Computed values

| compound | case | method | remark | result |
|---|---|---|---|---|
| monolayer NbOClBr of NbOI2 type, Cl-top and Br-bottom | relaxed from a polar initial structure | r²SCAN+rVV10 | - | lattice constant along the metal–oxygen chains 3.867 Å; lattice vector length along the halogen-bridged axis 6.847 Å; metal–metal dimerization (long minus short M–M distance across the halogen bridges) 0.916 Å |
| monolayer of NbOI2-type NbOFCl (Cl and F on alternate bridges, with the metals paired across Cl) | relaxed from a polar initial structure | DFT (r2SCAN) | not checked against measurements; another form is lower than the polar one | lattice constant along the metal–oxygen chains 3.868 Å; lattice vector length along the halogen-bridged axis 6.249 Å; out-of-plane distance Δz between the two surface atomic planes 3.89 Å; metal–metal dimerization (long minus short M–M distance across the halogen bridges) 0.409 Å; 2D in-plane polarisation 153 pC/m; metal-ion effective charge averaged over its polar off-centering 9.8 e |